Compound  Space group  expt.  Theory  Remark  Hole mass in the heaviest direction [mₑ]
TiO2  Pbcn  TiO2 (anatase, I41/amd): hole mass 0.8 m_e (298 K)  DFT (r2SCAN)  or more  50